First-principles data

According to r2SCAN, Sn2Cd2MgSe5 (R3m) (R3m-ordered, unlike-pair fraction 30%) has a density of 6.038 g/cm³, a mean distance to the nearest neighbour of 2.873 Å, a lattice constant a of 4.087 Å and a lattice constant c of 100.5 Å.
At the rVV10 level, Ga2CuS4 (P-3m1) shows a density of 3.847 g/cm³, a mean distance to the nearest neighbour of 2.315 Å, a lattice constant a of 3.678 Å, a lattice constant c of 12.20 Å and a mean distance from the Cu site to its 6 nearest neighbours of 2.461 Å.
At the PBEsol level, Al2Ir2FeMnZr2 (P-4m2) shows a density of 10.37 g/cm³, a mean distance to the nearest neighbour of 2.667 Å, a lattice constant a of 4.363 Å, a lattice constant c of 6.156 Å and a mean distance from the Zr site to its 8 nearest neighbours of 2.670 Å.
According to r2SCAN, Ga2Cr2Y (I4/mmm) has a density of 5.976 g/cm³, a mean distance to the nearest neighbour of 2.650 Å, a lattice constant a of 3.955 Å, a lattice constant c of 11.81 Å and a mean distance from the Ga site to its 5 nearest neighbours of 2.588 Å.